Mg₂GeO₄ (space group C2/m) by LDA => hole mass (harmonic mean over directions) 3.158 m_e
BaAl2ZrO6 (space group P21/c), at 5 GPa by vdW-DF-C09 => hole mass (harmonic mean over directions) 1.415 m_e
TlLi2BiCl6 (space group R-3) by r2SCAN => hole mass (harmonic mean over directions) 0.885 m_e
CO₁₄ (space group R3̄m) by HSE06+D3 (remark: doubtful) => hole mass (harmonic mean over directions) 8.027 m_e
SBr₃ (space group Cm) by TASK (remark: doubtful) => hole mass (harmonic mean over directions) 4.189 m_e
MoLiNaO₄ (space group I4̄) by HSE06 (remark: doubtful) => hole mass (harmonic mean over directions) 7.073 m_e
AgAs2BiSe6, sheet by PBEsol => hole mass (harmonic mean over directions) 0.220 m_e
Bi₂CuAgO₂Se₂ (space group P4̄m2) by r2SCAN => hole mass (harmonic mean over directions) 0.517 m_e
Cd₄SrBaO₆ (space group C2/m) by PBEsol (remark: doubtful) => hole mass (harmonic mean over directions) 1.118 m_e
Mg₆Pb₂Se₄Te₃S (space group Fmm2), -1% biaxial strain in the (001) plane by r2SCAN (remark: doubtful) => hole mass (harmonic mean over directions) 2.023 m_e
MoSnCu₆S₈ (space group F4̄3m), +5.4% shear strain between [110] and [001] by LDA => hole mass (harmonic mean over directions) 0.569 m_e
SrO₂ (space group I4/mmm) by LDA (remark: doubtful) => hole mass (harmonic mean over directions) 2.318 m_e
TaLi₃O₄ (space group Pmn2₁) by LDA (remark: doubtful) => hole mass (harmonic mean over directions) 3.247 m_e
KCsTeSe (space group P3m1) by MS1 => hole mass (harmonic mean over directions) 2.127 m_e
C₅H₇F₂N₅ (space group Pnma) by LDA => hole mass (harmonic mean over directions) 2.901 m_e
BiSbSe₃ (space group C2/m) by mBEEF => hole mass (harmonic mean over directions) 0.541 m_e
HfCdO₃ (space group R3̄) by PBEsol (remark: doubtful) => hole mass (harmonic mean over directions) 1.913 m_e
Cs₂GeClBr₃ (space group Immm), -3% biaxial strain in the (001) plane, other dimensions held by r2SCAN => hole mass (harmonic mean over directions) 0.139 m_e, energy relative to the unstrained cell 12.33 meV/atom, mean in-plane stress, positive in tension -1.844 GPa
HfGeN₂O (space group Cc), -1% biaxial strain in the (001) plane by r2SCAN => hole mass (harmonic mean over directions) 2.548 m_e, energy relative to the unstrained cell 2.060 meV/atom, mean in-plane stress, positive in tension -1.713 GPa
Ag₃TeS₃F (space group R3m) by PBEsol+D3 => hole mass (harmonic mean over directions) 0.569 m_e
ordered SnSe₀.₅Te₀.₅ (space group Cm), on the lattice of Pb2SeTe by rev-vdW-DF2 => hole mass (harmonic mean over directions) 0.220 m_e, median energy of the optical transitions 2.081 eV
LiK₅SbAs (space group R3m) by HSE06 (remark: doubtful) => hole mass (harmonic mean over directions) 1.201 m_e
Ga₄SiC₄ (space group P6₃mc), +0.75% biaxial strain in the (0001) plane by r2SCAN => hole mass (harmonic mean over directions) 0.472 m_e, mean in-plane stress, positive in tension 3.325 GPa
Sn₂Hf₂S₇Se (space group P3m1) by LDA => hole mass (harmonic mean over directions) 0.529 m_e
NbAlSr₂O₆ (space group Fm3̄m), +3.6% uniaxial strain along [111], other dimensions held by r2SCAN (remark: doubtful: the result may have an error that comes from the set-up or the analysis) => hole mass (harmonic mean over directions) 1.222 m_e
AgLuO₂ (space group P6₃/mmc) by r2SCAN-L (remark: doubtful) => hole mass (harmonic mean over directions) 1.577 m_e
Al₃GaBN₅ (space group R3m) by r2SCAN => hole mass (harmonic mean over directions) 0.678 m_e
Ta₂BaSe₂S₄ (space group Cm), at 1 GPa by r2SCAN => hole mass (harmonic mean over directions) 0.515 m_e
C₁₅H₇Cl₂N₄O₂ (space group P2₁/c), at 1 GPa by r2SCAN+D3(BJ) => hole mass (harmonic mean over directions) 0.943 m_e
Be₄Mg₂Se₃Te₃ (space group P3m1) by PBEsol => hole mass (harmonic mean over directions) 0.438 m_e, shear modulus (Hill average) 25.68 GPa, Young's modulus (Hill average) 66.78 GPa, elastic constant C11 94.49 GPa, elastic constant C12 33.90 GPa
B2PAs (space group I-42d), +1.6% uniaxial strain along [001], other dimensions held by r2SCAN+rVV10 => hole mass (harmonic mean over directions) 0.248 m_e, energy relative to the unstrained cell 3.145 meV/atom, uniaxial stress, positive in tension 5.134 GPa
Sn₂SrBa₂O₇ (space group I4/mmm), at 10 GPa by HSE06 (remark: doubtful) => hole mass (harmonic mean over directions) 2.081 m_e